DFT results

Task: estimate the r²SCAN result for LaAu2Ge2 [P4/nmm].
Answer: DOS near E_F (about ±0.4 eV) 0.336 states/eV per atom

Q: What does r2SCAN+D4 give for InAl2Ga2Sb5 [Imm2]?
A: The theoretical band-gap energy is 0.74 eV.

Task: estimate the GGA-PBEsol result for an AgOF(010) slab [C2/m] (4.8 Å film).
Answer: electron affinity (EA) 5.56 eV

Task: estimate the GGA-PBEsol result for Fe substituting for Nb in B-Nb2O5 [C2/c] (1 in 8).
Answer: total spin magnetic moment of the cell 3 Bohr magnetons and max. atomic spin moment m_s 1.874 Bohr magnetons

Q: What does vdW-DF3-opt2 give for the neutral C_i defect in Ge7Si5C2 [R3m] (42-atom cell)?
A: The DOS near E_F (about ±0.4 eV) is 0.174 states/eV per atom.

Task: estimate the r²SCAN result for a Sr2BiF2(101) slab [I4/mmm] (11.6 Å film) (remark: doubtful).
Answer: DOS near E_F (about ±0.2 eV) 0.123 states/eV per atom

Task: estimate the DFT-LDA result for the neutral V_Te defect (6-fold site) in Te2Se [R3m] (48-atom cell, Te-rich) (remark: doubtful: it includes the strain energy of another functional's geometry).
Answer: defect formation energy 0.95 eV

Task: estimate the HSE result for a PbSn2Te3(100) slab [Immm] (6.7 Å film).
Answer: theoretical band-gap energy 0.00 eV

Task: estimate the DFT-LDA result for the Bi_Se defect (next to 1 Mo and 2 V) in MoVSe4 [Pmma] (1 in 16) (remark: doubtful: it includes the strain energy of another functional's geometry).
Answer: substitutional energy 1.74 eV

Task: estimate the r2SCAN+D3(BJ)-ATM result for Re substituting for Mg in Mg2PN3 [Cmc21] (1 in 16).
Answer: total spin magnetic moment of the cell 3 Bohr magnetons

Task: estimate the RPA@r2SCAN result for Mg2Pd5PtB [I4mm].
Answer: formation energy referenced to the Fm-3m phases of Mg2Pt6B and Mg2Pd6B -4.493 meV per atom

Q: What does HSE12s give for the (11-20) surface of Ca2AgAuAs2 [P-6m2] (4.4 Å film) (remark: doubtful: this k-mesh is coarse for a metal)?
A: The ionization energy is 4.23 eV.

Task: estimate the r²SCAN result for the Pt_Au defect in L12 AuCu3 [Pm-3m] (1 in 8).
Answer: a 3.728 angstrom, ⟨d_NN⟩ (dopant site, 12-fold coordination) 2.614 angstrom and ΔV/V (per-atom volumes) -0.684 %

Q: What does GGA-PBEsol give for the Bi_Se defect (3-fold site) in γ-Sr2GeSe4 (1 in 16)?
A: The substitutional energy is 2.29 eV.

Task: estimate the HSE result for a neutral Pt vacancy (next to 5 Pd and 7 Pt) in Pt4Pd3 [Immm] (35-atom cell, Pd-rich) (remark: doubtful: it includes the strain energy of another functional's geometry).
Answer: defect formation energy 1.03 eV

Q: What does GGA-PBEsol give for the neutral V_Si defect (site 2 of 3) in Mg3GeSi4N8 [C2] (32-atom cell)?
A: The theoretical HOMO-LUMO energy gap ΔE_HL is 0.237 eV.

Task: estimate the r2SCAN+rVV10 result for Li2HgSiSe4 [I-42m].
Answer: orientationally averaged effective hole mass (harmonic average) 1.267 m₀

Task: estimate the PET-MAD-S 1.6 (machine-learned potential) result for WMoAl2N4 [P3m1] (remark: without LO-TO splitting).
Answer: top zone-centre optical mode 835 cm-1

Q: What does GGA-PBEsol give for the W_Si defect in fluorite-type cobalt disilicide [Fm-3m] (1 in 16)?
A: The substitutional energy is 1.14 eV.

Q: What does r²SCAN give for the Cr_Bi defect in rhombohedral BiAlO3 [R3c] (1 in 8)?
A: The total spin magnetic moment of the cell is 3 Bohr magnetons and the max. atomic spin moment m_s is 2.938 Bohr magnetons.

Q: What does HSE give for strontium metatantalate (SrTa2O6) [P-31m]?
A: The formation enthalpy is -3.14 eV/atom.

Task: estimate the HSEsol result for a nanosheet of Hf3S3Se2Te.
Answer: electron affinity (EA) 4.84 eV

Q: What does HSE give for the (10-10) surface of Mg3PdAl3Ge2 [P-62m] (11.7 Å film) (remark: doubtful: it includes the strain energy of another functional's geometry)?
A: The surface formation energy is 0.92 J m-2.

Q: What does GGA-PBEsol give for Sc2AlIn3N6 [P31m]?
A: The ρ is 5.346 g/cm³, the average nearest-neighbour interatomic distance is 2.020 angstrom, the a is 6.000 angstrom, the cell length c is 5.434 angstrom, the average bond length from Al to its 4 closest atoms is 1.922 angstrom and the average bond length from Sc to its 4 closest atoms is 2.120 angstrom.

Q: What does HLE17 give for BeAg2SiTeSe3 [P1]?
A: The theoretical band-gap energy is 1.99 eV.

Task: estimate the sX-LDA result for a Sr2CuCrO3S(100) slab [P4/nmm] (9.7 Å film).
Answer: theoretical band-gap energy 2.04 eV

Task: estimate the GGA-PBEsol result for SrHN [I4mm].
Answer: theoretical minimum direct band gap 1.842 eV

Task: estimate the GGA-PBEsol result for the Ta_Mo defect in molybdenum diphosphide (MoP2) [Cmc21] (1 in 12).
Answer: substitutional energy -0.05 eV

Task: estimate the GGA-PBEsol result for the Ag_Rh defect in MgRh2NiC [P4/mmm] (1 in 12).
Answer: substitutional energy 1.81 eV

Task: estimate the LAK result for a nanosheet of HfSHBr (remark: doubtful).
Answer: ionization energy 7.06 eV

Task: estimate the OFR2 result for ZrIrAs [P-62m] (remark: doubtful: it includes the strain energy of another functional's geometry).
Answer: formation enthalpy -0.88 eV/atom

Q: What does vdW-DF give for a 9R elemental lithium(0001) slab (7.4 Å film)?
A: The DOS near E_F (about ±0.2 eV) is 0.526 states/eV per atom.